Compound	System	Theory	Remark	Result
W replacing Ru at the coincidence interface of RuAl(110) with O-terminated α-quartz SiO2(0001)	interfacial solute density of one atom per 1.26 nm², 10:6 surface cells in coincidence at 0°, SiO2 side strained by 1.1% and -1%	RPBE	the same calculation in r2SCAN missed its lab check; an idealized interface, with no sites tried inside the SiO2; the partner has distorted; the host has moments that may be an artifact; the interface was relaxed in a higher electronic state; the conductor would break within itself first; the fracture surfaces are metastable; the bare oxygen-rich face may have a lower form	solute-induced change in the work of separation per solute atom in the Rice-Wang model, solute on the RuAl side after fracture (negative = embrittling) 0.22 eV
interstitial N at the coincidence interface of C54 TiSi2(001) with Si-terminated 3C-SiC(111)	a single solute atom per 0.59 nm², 3:7 in-plane cell ratio, misoriented by 10.7°, SiC strained 1.6%/1%, shortest axis taken as a and longest as c	RPBE	the same calculation in r2SCAN missed its lab check; an idealized interface, with no sites tried inside the SiC; may depend strongly on the coverage	solute-induced change in the work of separation per solute atom in the Rice-Wang model, solute on the TiSi2 side after fracture (negative = embrittling) 0.04 eV